With B3PW91, we obtain for orthorhombic Pb₃S₄ (Pbam) a calculated band gap of 0.88 eV.
With DFT (PBEsol), we obtain for rhombohedral Sn₆BiAs (R3m) a calculated band gap of 0.00 eV.
With HSE06 hybrid DFT, we obtain for RbScSSe (R3m) an elastic constant C33 of 91.31 GPa, an elastic constant C44 of 28.21 GPa, a Poisson's ratio (Hill average) of 0.241, a longitudinal speed of sound in a polycrystal of 4.713 km/s, a transverse speed of sound in a polycrystal of 2.752 km/s and an elastic Debye temperature of 307.0 K.
Calculations on tetragonal Mn₂Zr₂CSn₂ (I4/mmm) with SevenNet-l3i5 (machine-learned potential) yield a volume of 17.2 Å³ per atom.
With r2SCAN meta-GGA, we obtain for tetragonal AuZn₅ (P4/mmm) an energy of formation of -0.02 eV per atom.
Calculations on rhombohedral S (R-3m) with r²SCAN+D3(BJ) yield a density of states within about 0.2 eV of the Fermi level of 1.040 states/eV per atom and a mean Fermi velocity of 3.580 10⁵ m/s.
Calculations on monoclinic Au₅Ni₄ (C2/m) with EAM (force field) yield a bulk modulus of 145 GPa.
With r2SCAN meta-GGA, we obtain for monoclinic Ba₂LaIrO₆ (C2/m) a volume of 15.8 Å³ per atom.